Simulation summary

La2GdSi2 in P4/mbm by Meep, on r2SCAN → ER of the wire-grid polarizer (WGP) at 365 nm 24.5 dB, 365 nm transmittance as a wire-grid polarizer 65 %
(011) orthorhombic Hf-Ta-Re compound HfTaRe surface in Imma by DFT-r2SCAN → surface energy 3.08 J/m^2
monoclinic SrMn2O(PO4)2 in C2 by r2SCAN+U → phonon mean free path at 50% cumulative lattice thermal conductivity at 300 K (BTE, r2SCAN+U) 11.4 nm, Γ_4ph/Γ_total of heat-carrying phonons at 300 K (r2SCAN+U, BTE) 20.5 %
hexagonal Cs12S3I5 in P-62m by r2SCAN+rVV10 → D_calc 3.52 g cm⁻³, decomposition energy (negative if stable) 65 meV atom⁻¹, cohesive energy (E_coh) 2.69 eV per atom, N(EF) 0.16 per eV per atom
Sc3MgIn in Cmcm, (100) surface by DFT-r2SCAN → electron work function 3.64 eV
ilmenite-type NiMnO3 in R-3 by r2SCAN+U → formation energy from the elements -1.66 eV per atom
tetragonal LaCoSi3 (lanthanum cobalt silicide) in I4mm, (110)-oriented surface, non-spin-polarized by DFT-r2SCAN → electron work function 3.92 eV
orthorhombic Ba3ThS7 (barium thorium sulfide) in Imm2, (100)-oriented surface by r2SCAN+rVV10 → surface energy 0.55 J/m^2
Cd5Se4S in R3m by DFT-r2SCAN → cell volume per atom 28.1 A^3/atom
triclinic Cu3MgV4O14 (copper magnesium vanadium oxide) in P1 by r2SCAN+U with the gap of HSE06, with independent particles → extinction coefficient κ of the film at a wavelength of 365 nm 0.00, film RI at 365 nm 2.30
monoclinic Bi2ScS4Br in C2/m by r2SCAN+rVV10 → net spin moment 0.00 μB/atom
rhombohedral LiAl2NbO6 (lithium aluminum niobium oxide) in R3, (01-15)-oriented surface by DFT-r2SCAN → surface energy 1.24 J/m^2
orthorhombic Hf2ZrN (hafnium zirconium nitride) in C2221 by DFT-r2SCAN → shear elastic modulus 79 GPa, Young's modulus of elasticity 203 GPa
orthorhombic Pb2PtO6 (lead platinum oxide) in Pnnm by DFT-r2SCAN → lattice thermal conductivity along the most conductive direction at 300 K (BTE, r2SCAN) 14.94 W/m·K
tetragonal ordered Mg0.5Hg0.25Cd0.25S in I-42m by DFT-HSE06 → cell volume per atom 24.1 A^3/atom
Ti5Sn3O in P63/mcm by DFT-PBEsol → net spin moment 0.00 μB/atom
monoclinic TlMoF4 (thallium molybdenum fluoride) in C2/c by r2SCAN+U → cell volume per atom 16.5 A^3/atom
Ba3Au4Sn4 in Immm, (101) surface by DFT-r2SCAN → electron work function 2.46 eV
orthorhombic Na2CuO2 (sodium copper oxide) in Cmc21 by DFT-r2SCAN → formation energy from the elements -1.23 eV per atom
tetragonal Y2GeO2 in I4/mmm by r2SCAN+rVV10 → net spin moment 0.00 μB/atom
rhombohedral LuHfN2 (lutetium hafnium nitride) in R-3m by Eliashberg theory (on r2SCAN's linear response, with PBEsol's spin-orbit correction) → electron–phonon coupling constant times mean square phonon energy (r2SCAN, including any spin–orbit correction) 882 meV², logarithmic average phonon frequency ω_log 32.1 meV
tetragonal ordered In0.5Al0.5P in P-4m2 by an optimally tuned hybrid (PBE-based) → tuned short-range Fock exchange fraction α 24.2 %, Wannier spread Ω of the orbital used for tuning 3.60 Å²
orthorhombic KNaPtTe2 (potassium sodium platinum telluride) in Cmc21 by r2SCAN+rVV10 → cell volume per atom 29.4 A^3/atom
trigonal TiTaN (titanium tantalum nitride) in P3m1 by isotropic Eliashberg theory in r2SCAN → isotropic Eliashberg Tc (r2SCAN) 0.0 K